Calculated properties

Compound  Space group  Theory  Energy separation ΔE to the next valence band [eV]
FrLiPbO3  P21/m, #11  r²SCAN  0.07
Li3BiBr6  C2  r2SCAN+rVV10  0.42
ErBiW2O9  Pnma, #62  r²SCAN  0.00
panichiite ((NH4)2SnCl6)  -  r2SCAN+rVV10  0.00